Calculated properties

| Compound | Symmetry | Case | Functional | Density of states within about 0.4 eV of the Fermi level [states/eV per atom] |
|---|---|---|---|---|
| Ca2RhIr3Sn4 | P-4m2 | neutral Sn vacancy (site 2 of 3), 30-atom cell | r2SCAN meta-GGA | 0.455 |